Computed values

(101) surface of α-cristobalite SiO2 with 4.9 Q³ silanols per nm², reaction O-AlMe(OiPr)* + H2 → O-AlH(OiPr)* + CH4 (co-reactant's ligand exchange; following O-H* + AlMe2(OiPr) → O-AlMe(OiPr)* + CH4; the grafted Al is bonded to one O and one OH of the surface), 1.63 nm² cell; r2SCAN+rVV10; final-state Al–H bond length (new bond): 1.58 Å
hydroxylated m-HfO2(-111) (2.3 terminal OH nm⁻², 2.3 bridging OH nm⁻²), reaction O-H* + BBr3 → O-BBr2* + HBr (first ligand exchange), 1.31 nm² cell; HSE06-D3(BJ)//r2SCAN+rVV10 (remark: r2SCAN+rVV10 missed its lab check on barriers; a higher saddle may lie on the way; a lower path may exist; the path ends above the lowest product, and the step's own rise may be far lower; the products lie above the transition state; the saddle covers only a later part of the step); overall barrier for reaction and desorption, taken as the largest uphill energy difference from any earlier to any later state: 1.79 eV